First-principles data

With DFT (LDA), we obtain for Ti2C [I41/amd] a D(E) averaged from about 0.4 eV below to about 0.4 eV above E_F of 0.550 states/eV per atom.

With rev-vdW-DF2, we obtain for a bromine-on-oxygen substitution in O1-nickel dioxide [P-3m1] (5.56% Br-doped) a M_tot per cell of 0.997 μ_B and a maximum local spin moment of 0.172 μ_B.

With PBEsol+DMFT, we obtain for NbO6Ta2(0 0 1) surface [P42/mnm] (film 13.0 angstroms in thickness) a largest persistent d-electron local moment in the paramagnet of 0.485 μ_B, a maximum instantaneous local moment of a d shell of 1.547 μ_B and a mass enhancement m*/m of 1.257.

Calculations on Cu4KNa3S4 [C2/m] with DFT (PBEsol) yield a ΔE_f of -0.68 eV atom⁻¹.

With AM05, we obtain for a neutral vacant gallium site in AlGa2N4Sc [P-4m2] (supercell of 32 atoms) (remark: doubtful: the cell, or its vacuum, may be too small for this result) a calculated largest gap near E_F of 0.693 eV and a calculated E_LUMO − E_HOMO of 0.196 eV.

With hybrid DFT (HSE06), we obtain for a (110) slab of Co2Ni2Pt (thickness: approx. 7 Å, indexing: ordered cell, substitution: Al for outermost Pt) (remark: doubtful: the cells may be in different spin or electronic states, so their differences needn't come from the stated change) a D(E) averaged from about 0.2 eV below to about 0.2 eV above E_F of 0.233 states/eV per atom, a near-E_F spin polarization of 4.28 % and a maximum local spin moment of 2.191 μ_B.

With rev-vdW-DF2, we obtain for a neutral vacant hafnium site in hafnium triiodide [P-31m] (I-rich environment, 24 atoms per supercell) an E_form of -4.46 eV.

Calculations on C2CrNb [P4/mmm] with DFT (r2SCAN) yield a magnetization M of 0.61 μB per atom.

Calculations on a rhodium-on-titanium substitution in geikielite (magnesium titanate) (1 of 8 replaced) with PBEsol0 (remark: doubtful) yield a calculated largest gap near E_F of 2.568 eV. Measurements on undoped MgTiO3 (geikielite, R-3) find a band gap of 3.7 eV.

With PBEsol+DMFT, we obtain for Al4CoNi2Pt(1 1 0) surface [P4mm] (film 4.1 angstroms in thickness) a largest persistent d-electron local moment in the paramagnet of 1.214 μ_B, a maximum instantaneous local moment of a d shell of 1.655 μ_B and a mass enhancement m*/m of 2.643.

Calculations on a cobalt-on-manganese substitution in Cu2InMnSe4 [I-42m] (1 of 4 replaced) with DFT (PBEsol) yield a D(E) averaged from about 0.4 eV below to about 0.4 eV above E_F of 0.381 states/eV per atom, a near-E_F spin polarization of 47.00 %, a M_tot per cell of 14.21 μ_B and a maximum local spin moment of 3.830 μ_B.

With optPBE-vdW, we obtain for Cd6SSeTe4 [P3m1] a calculated E_LUMO − E_HOMO of 0.124 eV.

Calculations on the (001) surface of wolframite-type FeVO4 [P2/c] (9.5 Å film) with PBEsol+U (remark: not the ground state) yield a maximum local spin moment of 4.186 μ_B.

Calculations on a neutral Sr vacancy in Sr2YAsO6 [R-3] (30-atom cell, from the pure elements) with DFT (r2SCAN) yield an E_form of 9.40 eV.

Calculations on a neutral vacant selenium site (site 2 of 2) in Pd3Se4 [R-3m] (supercell of 28 atoms) with rMS-RPBEl yield a D(E) averaged from about 0.4 eV below to about 0.4 eV above E_F of 0.351 states/eV per atom.

Calculations on a neutral Sb vacancy in Ba3FeSb2O6 [P-3m1] (36-atom cell) with DFT (r2SCAN) (remark: not the ground state) yield a mean radial displacement of the defect's first coordination shell (positive outward) of 0.277 Å and a maximum displacement of a host atom from its unrelaxed position of 0.312 Å.